Calculated properties

The (113) face of GaNi6Fe3 in P2_1/m was studied in r²SCAN (remark: on (113), next to Fe and Ni), where its energy of H2O's fragments side by side in r2SCAN equals -1.63 eV.
HfGe in Immm was studied in r²SCAN, where its net moment equals 0.00 μB per atom.
ilmenite-type ZnGeO3 in R-3 was studied in PBE0, where its calculated least direct gap equals 5.36 eV, its density equals 6.26 g/cm³ and its energy above competing phases equals 36 meV/atom.
Within r2SCAN+rVV10, SnPd2Sb in P-6m2 is found to have a density of 9.39 g/cm³, an energy above competing phases of -3 meV/atom, a cohesive energy of 4.27 eV/atom and a states at Fermi level of 0.35 per eV per atom.
The (011) surface of Pd4SnSb in Pnma was studied in r²SCAN, where its surface energy equals 0.94 J/m².
TlY3N2 in P63/mmc was studied in HSE06, where its calculated band gap equals 0.00 eV.
Within r2SCAN+rVV10, Cu3InO6 in R-3m is found to have a shear modulus of 23 GPa and a Young's modulus of 61 GPa.
Within r2SCAN+rVV10, SnCdCu2Te2S2 in C2 is found to have a shear modulus of 22 GPa and a Young's modulus of 60 GPa.